Relaxed structures from a DFT study of Sn on Ga's site next to a vacancy of As in GaAs (F-43m)

They can include metastable forms and reference structures, such as a clean host or a free molecule. Learned potentials proposed many of the starting structures, and made any amorphous part.

A periodic cell (As107Ga107Sn, charge -1, net moment 1 μB), relaxed in HSE06:
215
Lattice="0 0 -17.0037 17.0042 0 0 0 -17.0043 0" pbc="T T T"
Ga 8.477 -14.184 -16.953
Ga 0.059 -11.391 -16.998
Ga 5.666 -11.327 -16.983
Ga 2.836 -8.499 -17
Ga 2.812 -2.818 -16.99
Ga 0.008 -0.001 -17.002
Ga 3.011 -14.28 -16.87
As 6.907 -15.606 -15.758
As 4.218 -1.24 -15.763
As 12.744 -15.586 -15.591
As 15.583 -12.75 -15.584
As 9.924 -12.747 -15.582
As 1.417 -9.913 -15.58
As 7.092 -9.907 -15.58
As 12.748 -9.912 -15.586
As 4.25 -7.074 -15.591
As 9.907 -7.061 -15.593
As 15.578 -7.081 -15.586
As 1.407 -4.257 -15.585
As 7.061 -4.202 -15.625
As 12.734 -4.236 -15.593
As 9.871 -1.389 -15.616
As 15.584 -1.416 -15.588
As 1.379 -15.579 -15.548
As 4.266 -12.69 -15.509
Ga 8.398 -16.937 -14.281
Ga 5.628 -2.71 -14.294
Ga 14.163 -17.001 -14.175
Ga 5.718 -14.164 -14.191
Ga 11.333 -14.165 -14.167
Ga 8.507 -11.333 -14.164
Ga 14.168 -11.329 -14.169
Ga 5.666 -8.49 -14.172
Ga 11.327 -8.486 -14.177
Ga 16.999 -8.497 -14.169
Ga 2.832 -5.659 -14.171
Ga 14.155 -5.658 -14.177
Ga 8.476 -5.627 -14.197
Ga 11.299 -2.806 -14.198
Ga 16.999 -2.835 -14.169
Ga 2.811 -0.014 -14.186
Ga 16.979 -14.16 -14.147
Ga 2.827 -11.299 -14.133
As 4.244 -15.572 -12.784
As 9.875 -15.585 -12.799
As 9.919 -9.906 -12.752
As 7.081 -7.061 -12.768
As 12.747 -7.078 -12.755
As 4.253 -4.186 -12.818
As 9.905 -4.234 -12.77
As 15.576 -4.249 -12.755
As 7.06 -1.379 -12.802
As 12.734 -1.411 -12.769
As 15.569 -15.588 -12.738
As 12.754 -12.751 -12.748
As 1.41 -12.746 -12.742
As 7.094 -12.743 -12.739
As 4.256 -9.894 -12.73
As 15.587 -9.917 -12.746
As 1.417 -7.082 -12.749
As 1.406 -1.419 -12.747
Ga 5.65 -16.987 -11.362
Ga 11.309 -16.99 -11.366
Ga 5.655 -5.628 -11.377
Ga 8.476 -2.807 -11.377
Ga 17 -17.002 -11.333
Ga 2.84 -14.175 -11.346
Ga 8.509 -14.166 -11.338
Ga 14.163 -14.168 -11.319
Ga -0.001 -11.337 -11.321
Ga 5.67 -11.334 -11.331
Ga 11.336 -11.33 -11.334
Ga 2.833 -8.493 -11.32
Ga 8.495 -8.486 -11.345
Ga 14.167 -8.498 -11.335
Ga 11.323 -5.656 -11.349
Ga 16.999 -5.666 -11.338
Ga 2.832 -2.833 -11.345
Ga 14.155 -2.827 -11.346
As 1.419 -15.586 -9.919
As 7.081 -15.586 -9.93
As 12.743 -15.595 -9.919
As 4.25 -12.755 -9.919
As 9.926 -12.753 -9.913
As 15.593 -12.76 -9.901
As 1.423 -9.925 -9.903
As 7.088 -9.912 -9.92
As 12.757 -9.92 -9.913
As 4.261 -7.07 -9.933
As 9.918 -7.079 -9.925
As 15.588 -7.089 -9.915
As 1.418 -4.254 -9.922
As 7.081 -4.236 -9.944
As 12.747 -4.25 -9.926
As 4.25 -1.413 -9.93
As 9.907 -1.412 -9.943
As 15.578 -1.418 -9.923
Ga 14.18 -17.002 -8.49
Ga 0.013 -14.179 -8.481
Ga 5.668 -14.176 -8.505
Ga 11.345 -14.17 -8.494
Ga 2.84 -11.352 -8.482
Ga 8.504 -11.333 -8.501
Ga 14.174 -11.34 -8.49
Ga 0.001 -8.511 -8.493
Ga 5.667 -8.505 -8.499
Ga 11.336 -8.5 -8.504
Ga 2.833 -5.683 -8.51
Ga 8.495 -5.66 -8.519
Ga 14.167 -5.669 -8.506
Ga 5.666 -2.832 -8.514
Ga 11.327 -2.828 -8.519
Ga 16.999 -2.834 -8.507
Ga 2.836 -0.003 -8.505
Ga 8.498 0 -8.514
As 4.255 -15.594 -7.086
As 9.921 -15.593 -7.091
As 15.619 -15.605 -7.053
As 1.441 -12.779 -7.051
As 7.085 -12.756 -7.086
As 12.769 -12.764 -7.069
As 4.262 -9.94 -7.064
As 9.927 -9.923 -7.082
As 15.598 -9.934 -7.071
As 1.423 -7.101 -7.078
As 7.088 -7.085 -7.093
As 12.758 -7.091 -7.084
As 4.256 -4.273 -7.109
As 9.92 -4.252 -7.098
As 15.588 -4.258 -7.087
As 1.417 -1.424 -7.091
As 7.093 -1.425 -7.097
As 12.748 -1.418 -7.093
Ga 8.506 -14.17 -5.676
Ga 11.344 -11.344 -5.66
Ga 2.84 -8.522 -5.652
Ga 8.504 -8.503 -5.672
Ga 14.175 -8.514 -5.664
Ga 0 -5.682 -5.667
Ga 5.67 -5.673 -5.671
Ga 11.337 -5.67 -5.675
Ga 2.828 -2.869 -5.703
Ga 8.507 -2.841 -5.672
Ga 14.168 -2.835 -5.675
Ga 5.667 -0.021 -5.677
Ga 11.337 -0.002 -5.667
Ga 2.856 -14.209 -5.617
Ga 14.197 -14.181 -5.647
Ga 0.016 -11.355 -5.649
Ga 5.672 -11.376 -5.628
Ga 0.059 -0.006 -5.613
As 7.113 -15.621 -4.271
As 9.927 -7.092 -4.252
As 1.411 -4.261 -4.258
As 7.095 -4.266 -4.261
As 12.755 -4.257 -4.254
As 4.269 -1.494 -4.312
As 9.925 -1.423 -4.258
As 15.583 -1.42 -4.254
As 12.753 -15.588 -4.247
As 4.292 -12.835 -4.17
As 9.918 -12.757 -4.248
As 15.634 -12.786 -4.218
As 1.441 -9.954 -4.225
As 7.085 -9.918 -4.248
As 12.769 -9.936 -4.241
As 4.25 -7.085 -4.25
As 15.593 -7.104 -4.245
As 1.532 -15.66 -4.145
Ga 0.076 -14.207 -2.797
Ga 11.326 -14.183 -2.822
Ga 2.856 -11.388 -2.796
Ga 14.197 -11.358 -2.824
Ga 8.506 -11.328 -2.835
Ga 0.014 -8.524 -2.826
Ga 5.668 -8.499 -2.828
Ga 11.345 -8.51 -2.835
Ga 2.841 -5.658 -2.829
Ga 8.51 -5.667 -2.839
Ga 14.165 -5.684 -2.837
Ga 16.981 -2.855 -2.844
Ga 5.722 -2.813 -2.838
Ga 11.333 -2.838 -2.839
Ga 8.478 -0.054 -2.82
Ga 14.172 -0.002 -2.83
Ga 5.759 -14.263 -2.743
Ga 3.015 -0.131 -2.724
As 9.888 -15.583 -1.422
As 15.592 -15.591 -1.413
As 12.753 -12.758 -1.417
As 7.111 -12.734 -1.385
As 15.619 -9.951 -1.4
As 4.255 -9.919 -1.41
As 9.921 -9.913 -1.412
As 1.419 -7.085 -1.419
As 7.081 -7.074 -1.418
As 12.745 -7.085 -1.41
As 15.57 -4.265 -1.416
As 4.245 -4.22 -1.432
As 9.878 -4.207 -1.42
As 1.381 -1.453 -1.425
As 12.745 -1.413 -1.419
As 6.909 -1.249 -1.396
As 1.532 -12.859 -1.344
Sn 4.724 -16.214 -0.783
Ga 8.4 -2.726 -0.07
Ga 11.314 -16.991 -0.014
Ga 14.172 -14.175 0.002
Ga 11.337 -11.338 0.001
Ga 8.498 -8.49 0
Ga 14.18 -8.514 -0.003
Ga 17.001 -5.671 -0.002
Ga 5.65 -5.643 -0.018
Ga 11.311 -5.639 -0.014
Ga 14.163 -2.829 -0.004

A periodic cell (As107Ga107Sn), relaxed in HSE06:
215
Lattice="0 0 -17.0037 17.0042 0 0 0 -17.0043 0" pbc="T T T"
Ga 0.048 -16.94 -16.987
Ga 8.475 -14.168 -16.991
Ga 5.709 -11.288 -16.963
Ga 8.523 -8.487 -16.997
Ga 5.679 -5.685 -16.993
Ga 11.36 -5.666 -17.001
Ga 16.998 -5.681 -17
Ga 2.86 -2.886 -16.961
Ga 8.532 -2.872 -16.976
As 1.647 -15.504 -15.81
As 7.057 -15.616 -15.615
As 12.754 -15.586 -15.59
As 4.281 -12.758 -15.636
As 9.912 -12.757 -15.585
As 15.61 -12.762 -15.601
As 1.422 -9.917 -15.593
As 7.112 -9.875 -15.56
As 12.758 -9.934 -15.588
As 4.251 -7.09 -15.58
As 9.944 -7.079 -15.58
As 15.581 -7.095 -15.586
As 1.402 -4.272 -15.574
As 7.1 -4.276 -15.572
As 12.771 -4.236 -15.587
As 9.929 -1.421 -15.583
As 15.62 -1.387 -15.598
As 4.258 -1.486 -15.537
Ga 0.126 -14.188 -14.292
Ga 2.832 -16.985 -14.231
Ga 14.188 -16.993 -14.176
Ga 5.681 -14.168 -14.197
Ga 11.331 -14.175 -14.172
Ga 2.844 -11.357 -14.205
Ga 14.183 -11.353 -14.175
Ga 8.508 -11.332 -14.164
Ga 0.004 -8.508 -14.171
Ga 11.348 -8.511 -14.166
Ga 2.837 -5.677 -14.16
Ga 8.519 -5.679 -14.153
Ga 14.176 -5.665 -14.17
Ga 0.004 -2.822 -14.169
Ga 11.35 -2.827 -14.162
Ga 8.485 -0.012 -14.187
Ga 5.675 -8.487 -14.149
Ga 5.695 -2.872 -14.14
As 4.256 -15.589 -12.781
As 9.909 -15.595 -12.763
As 15.65 -15.566 -12.817
As 1.435 -12.764 -12.778
As 7.087 -12.757 -12.76
As 12.755 -12.76 -12.757
As 4.255 -9.933 -12.768
As 15.589 -9.926 -12.757
As 12.758 -7.084 -12.753
As 15.59 -4.243 -12.756
As 1.425 -1.39 -12.777
As 12.766 -1.403 -12.752
As 9.927 -9.921 -12.745
As 1.416 -7.092 -12.749
As 7.092 -7.079 -12.728
As 4.252 -4.266 -12.736
As 9.928 -4.244 -12.744
As 7.089 -1.422 -12.743
Ga 0.003 -16.994 -11.354
Ga 2.848 -14.178 -11.353
Ga 14.196 -14.177 -11.366
Ga 0.006 -11.352 -11.355
Ga 2.838 -2.814 -11.353
Ga 5.665 -16.995 -11.346
Ga 11.335 -16.997 -11.337
Ga 8.5 -14.175 -11.341
Ga 5.669 -11.344 -11.342
Ga 11.341 -11.344 -11.331
Ga 2.837 -8.517 -11.343
Ga 8.506 -8.511 -11.324
Ga 14.173 -8.505 -11.339
Ga 0.002 -5.663 -11.339
Ga 5.671 -5.666 -11.312
Ga 11.34 -5.669 -11.332
Ga 8.51 -2.827 -11.322
Ga 14.173 -2.829 -11.335
As 1.42 -15.583 -9.928
As 7.082 -15.586 -9.918
As 12.752 -15.576 -9.92
As 4.25 -12.758 -9.923
As 9.915 -12.76 -9.917
As 15.588 -12.757 -9.928
As 1.415 -9.93 -9.929
As 7.084 -9.934 -9.914
As 12.752 -9.919 -9.92
As 4.25 -7.096 -9.917
As 9.919 -7.084 -9.914
As 15.586 -7.081 -9.924
As 1.418 -4.233 -9.933
As 7.085 -4.236 -9.901
As 12.754 -4.245 -9.918
As 4.252 -1.407 -9.922
As 9.92 -1.403 -9.906
As 15.589 -1.403 -9.927
Ga 2.836 -16.996 -8.506
Ga 8.496 -16.993 -8.484
Ga 14.166 -17 -8.506
Ga 0.003 -14.17 -8.51
Ga 5.666 -14.168 -8.499
Ga 11.306 -14.176 -8.476
Ga 8.497 -11.353 -8.489
Ga 2.833 -11.341 -8.506
Ga 14.163 -11.343 -8.509
Ga 5.666 -8.514 -8.502
Ga 11.333 -8.505 -8.499
Ga 17.001 -8.506 -8.515
Ga 2.829 -5.66 -8.52
Ga 8.502 -5.665 -8.496
Ga 14.168 -5.667 -8.504
Ga 5.669 -2.808 -8.487
Ga 11.337 -2.829 -8.499
Ga 17.001 -2.826 -8.51
As 4.248 -15.584 -7.079
As 15.587 -15.581 -7.085
As 1.407 -12.75 -7.087
As 7.071 -12.762 -7.062
As 12.744 -12.757 -7.084
As 4.243 -9.92 -7.085
As 9.915 -9.926 -7.083
As 15.576 -9.918 -7.096
As 1.409 -7.072 -7.106
As 7.086 -7.095 -7.091
As 12.748 -7.081 -7.086
As 4.258 -4.255 -7.092
As 9.916 -4.243 -7.082
As 15.581 -4.24 -7.091
As 1.422 -1.413 -7.086
As 7.074 -1.387 -7.053
As 12.745 -1.403 -7.083
As 9.855 -15.566 -7.022
Ga 11.318 -16.994 -5.665
Ga 14.162 -14.17 -5.665
Ga 2.856 -14.138 -5.676
Ga 11.317 -11.352 -5.662
Ga 5.661 -11.331 -5.661
Ga 16.996 -11.325 -5.676
Ga 2.829 -8.481 -5.69
Ga 8.501 -8.508 -5.664
Ga 14.158 -8.506 -5.671
Ga 5.671 -5.681 -5.674
Ga 11.333 -5.663 -5.666
Ga 16.991 -5.669 -5.681
Ga 2.822 -2.858 -5.682
Ga 8.503 -2.822 -5.664
Ga 14.162 -2.826 -5.671
Ga 16.998 -0.004 -5.674
Ga 5.685 -16.94 -5.62
Ga 8.38 -14.188 -5.542
As 15.585 -12.75 -4.261
As 1.384 -9.864 -4.284
As 12.743 -9.93 -4.253
As 4.251 -7.088 -4.256
As 9.923 -7.092 -4.252
As 15.566 -7.072 -4.259
As 1.414 -4.265 -4.254
As 7.097 -4.272 -4.266
As 12.739 -4.233 -4.25
As 4.305 -1.461 -4.259
As 1.423 -15.552 -4.245
As 12.744 -15.583 -4.248
As 9.894 -12.764 -4.233
As 4.222 -12.715 -4.241
As 7.079 -9.917 -4.246
As 9.895 -1.39 -4.243
As 15.587 -1.413 -4.246
As 6.862 -15.504 -4.021
Ga 2.644 -0.241 -3.024
Ga 2.785 -11.277 -2.884
Ga 8.441 -16.985 -2.836
Ga 14.166 -16.996 -2.832
Ga 11.319 -14.178 -2.82
Ga 16.996 -14.138 -2.812
Ga 8.467 -11.357 -2.824
Ga 14.166 -11.341 -2.835
Ga 5.661 -8.505 -2.826
Ga 11.329 -8.517 -2.831
Ga 16.982 -8.481 -2.839
Ga 2.834 -5.682 -2.834
Ga 8.512 -5.677 -2.831
Ga 14.152 -5.66 -2.839
Ga 5.711 -2.886 -2.808
Ga 16.99 -2.858 -2.846
Ga 11.319 -2.814 -2.83
Ga 5.203 -14.102 -2.428
As 9.891 -15.589 -1.412
As 15.593 -15.584 -1.42
As 7.036 -12.758 -1.388
As 12.749 -12.758 -1.418
As 1.427 -12.715 -1.446
As 4.249 -9.926 -1.419
As 9.904 -9.933 -1.414
As 15.587 -9.92 -1.426
As 1.412 -7.088 -1.417
As 7.092 -7.09 -1.417
As 12.755 -7.096 -1.418
As 4.256 -4.277 -1.412
As 9.936 -4.266 -1.416
As 15.58 -4.255 -1.41
As 1.409 -1.461 -1.363
As 7.135 -1.486 -1.41
As 12.75 -1.407 -1.416
Ga 3.24 -14.102 -0.465
Sn 5.345 -16.839 -0.323
Ga 11.327 -16.995 -0.003
Ga 14.173 -14.168 -0.002
Ga 0.007 -11.331 -0.007
Ga 11.33 -11.344 0.001
Ga 2.842 -8.505 -0.007
Ga 14.17 -8.514 -0.003
Ga 14.185 -2.808 0.001

A periodic cell (As107Ga107Sn, charge +1, net moment 1 μB), relaxed in HSE06:
215
Lattice="0 0 -17.0037 17.0042 0 0 0 -17.0043 0" pbc="T T T"
Ga 2.874 -14.179 -16.98
Ga 8.508 -14.174 -16.997
Ga 8.506 -8.5 -16.977
Ga 14.152 -8.495 -16.997
Ga 16.986 -5.644 -16.993
Ga 14.168 -2.83 -17.001
Ga 5.677 -0.005 -16.998
Ga 2.656 -8.28 -16.82
As 1.423 -15.583 -15.589
As 7.088 -15.587 -15.586
As 12.756 -15.587 -15.588
As 9.923 -12.755 -15.585
As 15.593 -12.752 -15.588
As 4.284 -12.712 -15.629
As 1.428 -9.952 -15.586
As 7.089 -9.933 -15.592
As 12.748 -9.921 -15.585
As 4.306 -7.067 -15.561
As 9.928 -7.082 -15.579
As 15.586 -7.084 -15.59
As 1.42 -4.245 -15.588
As 7.091 -4.247 -15.581
As 12.751 -4.25 -15.589
As 4.252 -1.416 -15.586
As 9.921 -1.417 -15.587
As 15.589 -1.413 -15.59
Ga 2.84 -17 -14.168
Ga 0.007 -14.17 -14.17
Ga 5.674 -14.154 -14.187
Ga 11.34 -14.172 -14.169
Ga 2.874 -11.36 -14.161
Ga 8.507 -11.343 -14.167
Ga 14.168 -11.336 -14.173
Ga 11.336 -8.504 -14.163
Ga 16.998 -8.489 -14.162
Ga 2.823 -5.651 -14.152
Ga 8.508 -5.668 -14.167
Ga 14.166 -5.663 -14.167
Ga 5.671 -2.83 -14.169
Ga 11.336 -2.833 -14.168
Ga 17.002 -2.828 -14.167
Ga 8.505 -0.001 -14.168
Ga 14.172 0.001 -14.17
Ga 5.702 -8.537 -14.149
As 4.257 -15.577 -12.764
As 9.921 -15.587 -12.753
As 15.59 -15.584 -12.756
As 1.423 -12.751 -12.758
As 7.088 -12.755 -12.753
As 12.756 -12.752 -12.753
As 15.588 -9.922 -12.754
As 12.753 -7.084 -12.752
As 15.586 -4.248 -12.755
As 1.419 -1.412 -12.756
As 7.087 -1.416 -12.751
As 12.754 -1.415 -12.754
As 4.255 -9.921 -12.743
As 9.922 -9.921 -12.75
As 1.419 -7.086 -12.748
As 7.091 -7.084 -12.749
As 9.92 -4.25 -12.75
As 4.259 -4.247 -12.748
Ga 5.668 -16.998 -11.342
Ga 2.84 -14.172 -11.34
Ga 8.505 -14.172 -11.335
Ga 14.172 -14.171 -11.337
Ga 0.006 -11.337 -11.338
Ga 5.677 -11.342 -11.331
Ga 11.339 -11.336 -11.334
Ga 2.838 -8.503 -11.33
Ga 8.508 -8.505 -11.333
Ga 14.165 -8.499 -11.333
Ga 5.673 -5.671 -11.331
Ga 11.336 -5.668 -11.333
Ga 16.998 -5.663 -11.335
Ga 2.831 -2.828 -11.336
Ga 8.502 -2.835 -11.333
Ga 14.168 -2.832 -11.335
Ga 0 0.002 -11.338
Ga 11.337 -0.001 -11.335
As 1.419 -15.584 -9.924
As 7.087 -15.589 -9.92
As 12.754 -15.586 -9.921
As 4.252 -12.754 -9.92
As 9.921 -12.753 -9.919
As 15.589 -12.75 -9.923
As 1.417 -9.919 -9.92
As 7.088 -9.92 -9.918
As 12.747 -9.917 -9.911
As 4.251 -7.083 -9.918
As 9.919 -7.086 -9.915
As 15.583 -7.083 -9.921
As 7.085 -4.252 -9.916
As 1.415 -4.247 -9.923
As 12.752 -4.25 -9.919
As 4.254 -1.413 -9.923
As 9.919 -1.417 -9.919
As 15.586 -1.415 -9.921
Ga 5.671 -14.171 -8.506
Ga 11.336 -14.172 -8.503
Ga 17.002 -14.173 -8.508
Ga 2.839 -11.334 -8.507
Ga 8.505 -11.337 -8.502
Ga 14.168 -11.339 -8.506
Ga 5.67 -8.503 -8.506
Ga 11.32 -8.505 -8.485
Ga 17.001 -8.5 -8.51
Ga 2.834 -5.66 -8.508
Ga 8.503 -5.671 -8.5
Ga 14.164 -5.668 -8.501
Ga 5.666 -2.834 -8.502
Ga 11.334 -2.835 -8.501
Ga 17 -2.832 -8.504
Ga 2.831 0 -8.508
Ga 8.502 -0.003 -8.502
Ga 14.168 -0.001 -8.504
As 4.259 -15.592 -7.089
As 9.92 -15.59 -7.086
As 15.586 -15.585 -7.088
As 1.42 -12.752 -7.091
As 7.091 -12.759 -7.09
As 12.751 -12.751 -7.087
As 4.25 -9.917 -7.088
As 9.889 -9.917 -7.058
As 15.581 -9.911 -7.091
As 1.407 -7.075 -7.1
As 7.079 -7.086 -7.083
As 12.747 -7.086 -7.082
As 4.248 -4.251 -7.085
As 9.917 -4.253 -7.084
As 15.581 -4.249 -7.087
As 1.415 -1.413 -7.09
As 7.085 -1.42 -7.085
As 12.752 -1.417 -7.086
Ga 2.823 -14.188 -5.685
Ga 8.508 -14.174 -5.668
Ga 14.166 -14.173 -5.673
Ga 5.695 -11.319 -5.687
Ga 11.331 -11.336 -5.67
Ga 16.986 -11.347 -5.692
Ga 2.856 -8.456 -5.697
Ga 14.163 -8.502 -5.666
Ga -0.002 -5.661 -5.675
Ga 5.672 -5.666 -5.67
Ga 11.328 -5.671 -5.665
Ga 2.834 -2.828 -5.676
Ga 8.503 -2.837 -5.666
Ga 14.164 -2.835 -5.668
Ga 5.673 -0.005 -5.665
Ga 11.336 -0.003 -5.668
Ga 16.998 -0.001 -5.674
Ga 8.462 -8.493 -5.629
As 1.419 -15.592 -4.251
As 7.091 -15.591 -4.253
As 12.754 -15.588 -4.252
As 4.306 -12.779 -4.269
As 9.928 -12.761 -4.254
As 15.586 -12.75 -4.252
As 1.405 -9.87 -4.283
As 12.745 -9.918 -4.252
As 15.585 -7.08 -4.256
As 12.747 -4.255 -4.25
As 1.407 -4.236 -4.261
As 4.251 -1.418 -4.253
As 15.583 -1.415 -4.254
As 7.041 -9.932 -4.191
As 4.264 -7.091 -4.245
As 9.913 -7.094 -4.243
As 7.079 -4.253 -4.25
As 9.92 -1.421 -4.25
Ga 2.657 -11.52 -3.055
Ga 2.856 -5.64 -2.88
Ga 5.702 -14.191 -2.8
Ga 11.336 -14.178 -2.832
Ga 16.998 -14.179 -2.847
Ga 8.506 -11.363 -2.836
Ga 14.152 -11.343 -2.841
Ga 11.326 -8.513 -2.823
Ga 16.968 -8.509 -2.827
Ga 8.462 -5.707 -2.843
Ga 14.163 -5.67 -2.834
Ga 11.32 -2.851 -2.831
Ga 5.67 -2.83 -2.833
Ga 17.001 -2.826 -2.836
Ga 2.838 -0.006 -2.834
Ga 8.508 -0.003 -2.831
Ga 14.165 -0.003 -2.837
Sn 5.251 -8.888 -2.447
As 1.405 -7.053 -1.466
As 4.255 -15.598 -1.415
As 9.922 -15.591 -1.415
As 15.588 -15.586 -1.414
As 1.428 -12.754 -1.384
As 12.748 -12.755 -1.416
As 7.089 -12.749 -1.404
As 9.905 -9.924 -1.413
As 15.561 -9.917 -1.419
As 7.041 -7.145 -1.405
As 12.745 -7.084 -1.418
As 9.889 -4.278 -1.42
As 4.25 -4.248 -1.42
As 15.581 -4.245 -1.425
As 1.417 -1.417 -1.418
As 7.088 -1.418 -1.417
As 12.747 -1.425 -1.419
Ga 5.621 -11.22 -0.117
Ga 0.006 -17.002 0
Ga 14.168 -14.168 0
Ga 11.33 -11.335 -0.001
Ga 16.975 -11.322 -0.014
Ga 11.332 -5.666 0
Ga 5.695 -5.649 -0.017
Ga 2.839 -2.829 -0.002
Ga 8.506 -2.834 0
Ga 11.339 -0.002 0
